free-standing HfO₂ slab (parent phase: polar orthorhombic Pca21, orientation: (100), cation layers: 6), polar axis c, 1×2 cell, bare, doped with 1 N for O and 1 F for O per 51 Å² cell, dopants in the middle layers | LDA on r2SCAN+rVV10 geometries (remark: not checked against measurements; the doped film is only metastable) | solution energy of N taking up HF and NH₃ and giving off H₂O: 1.931 eV per N | absolute change in vacuum-level offset upon doping: 0.10 eV
substrate-free ZrO₂ film 6 cation layers thick, cut parallel to the (001) plane of the monoclinic P21/c crystal, 2×1 cell, bare, doped with 1 N for O and 1 F for O per 54 Å² cell, dopants in the middle layers | one-shot HSE06 on r2SCAN+rVV10 orbitals and geometries (remark: not checked against measurements) | solution energy of N taking up HF and NH₃ and giving off H₂O: 1.749 eV per N
substrate-free Hf₀.₅Zr₀.₅O₂ film 6 cation layers thick, cut parallel to the (001) plane of the monoclinic P21/c crystal, Hf and Zr in alternate planes, 2×1 cell, bare, doped with 2 N for O and 1 O vacancy per 53 Å² cell, dopants in the second cation layer at the face with the lower vacuum level before doping | LDA on r2SCAN+rVV10 geometries (remark: not checked against measurements) | energy to dissolve nitrogen, consuming NH₃ and producing H₂O: 3.127 eV per N | doping-induced change in the vacuum-level step (face with the higher undoped vacuum level minus face with the lower): -0.13 eV